Computed values

Formula & System & Functional & TS Mo···O distance (bond cleavage) [Å] & Magnitude of the imaginary vibrational wavenumber at the saddle point, slab kept rigid [cm⁻¹] & Total net Bader charge of the adsorbed species in the TS geometry [e] & ZPE difference between transition state and initial state [eV] \\
\hline
reaction MoO(acac)2(OH)* → MoO(acac)2* + OH* on Mo(110) & acac: acetylacetonate & rev-vdW-DF2 & 2.97 & 174 & -3.12 & 0.01 \\